Calculated properties

Within r²SCAN+rVV10 with HSE06 band edges, the GaP(110)/La₂Zr₂O₇(110) heterointerface is found to have a valence-band offset (GaP minus La₂Zr₂O₇) of 2.72 eV and a conduction-band offset (GaP minus La₂Zr₂O₇) of -0.618 eV.
Within r²SCAN+rVV10 with HSE06 band edges, the MgF₂(100)/KBrO₃(11-20) heterointerface is found to have a valence-band offset (MgF₂ minus KBrO₃) of -2.23 eV and a conduction-band offset (MgF₂ minus KBrO₃) of 2.62 eV.